First-principles data

r2SCAN+rVV10 gives perovskite-type SrTiO₃ in which hafnium replaces 1 of the titanium atoms in 4 formula units ((111) film at -2% biaxial strain, space group P1) (remark: not checked against measurements; for one orientation of the dopants) a strain energy relative to the stress-free cell of 53.8 meV per formula unit and a mean in-plane stress (positive if tensile) of -7.2 GPa.
LAK predicts that Zr₄NiP in P4/mcc (r2SCAN structure) has a mean Fermi velocity of 2.85 ×10⁵ m/s.